Calculated properties

orthorhombic Ga$_{2}$Al$_{3}$P$_{3}$Sb$_{2}$ (Imm2, orthorhombic); PET-OMat-S (machine-learned potential); compression modulus: 62 GPa